Formula	Symmetry	Method	Remark	⟨v$_{F}$⟩ [10⁵ m/s]
CdSb$_{2}$	P-3m1	sX-LDA	doubtful	8.469
AgIrLa$_{2}$	R-3m	PBEsol	-	4.146
InAgAu	I4mm	PBEsol	doubtful	11.23
CaPb	P4/mmm	PBEsol	doubtful	9.240
1T-TiSSe	P3m1	rev-vdW-DF2	-	3.357
Mg$_{3}$Ba	Fm-3m	PBEsol	doubtful	3.071
Heusler InAg$_{2}$Er	-	PBEsol	doubtful	1.552
Ba2MgAu	P4/mmm	HSE06	doubtful	4.265
Hf2RuZn	P4/mmm	r2SCAN	doubtful	3.907
CoRuSc$_{2}$	P4/mmm	HISS	doubtful	7.979
RhIr$_{3}$	Pm-3m	r2SCAN	doubtful	5.843
ordered Ba$_{0.5}$Sr$_{0.25}$Ca$_{0.25}$	F-43m	r2SCAN-L	doubtful	1.946
Al$_{2}$RhTa	P4/mmm	HSEsol	doubtful	6.307
Pd2AsTe	P-6m2	r2SCAN+SOC	doubtful	5.801
PtLa$_{2}$Se	R-3m	r2SCAN+SOC	doubtful	2.319
ordered PdIn$_{0.5}$Al$_{0.5}$	P4/mmm	r2SCAN	doubtful	8.591
CuPd$_{3}$	Pm-3m	HISS	doubtful	5.090
ZnNiPtTi	I-4m2	LDA	-	1.612
IrSc$_{2}$Mg	P4/mmm	TM	doubtful	3.985
CoAgAl2	P-3m1	r2SCAN	doubtful	5.635
RuMnNbTi	P4mm	HSE06	doubtful	5.503
ZrPo	P6$_{3}$/mmc	r2SCAN	doubtful	3.609
ScPo (scandium polonide)	P6$_{3}$/mmc	LDA	doubtful	2.902
TiVMoCo	F-43m	LDA	doubtful	2.419
NiRh	I4$_{1}$/amd	mBEEF	-	2.749
AsTe$_{2}$	P-3m1	PBEsol	doubtful	9.355
BiFr$_{3}$	Fm-3m	BEEF-vdW	-	1.768
Bi$_{2}$Hg	P-3m1	r2SCAN+D4	doubtful	7.227
HfN (hafnium nitride)	P6$_{3}$/mmc	HSE06	doubtful	6.101
PdY$_{2}$Ca	P4/mmm	TM	doubtful	3.248
Ca2PtAu	P4/mmm	HSE06	-	8.588
ZnSr$_{2}$Ba	P4mm	vdW-DF-cx	doubtful	3.437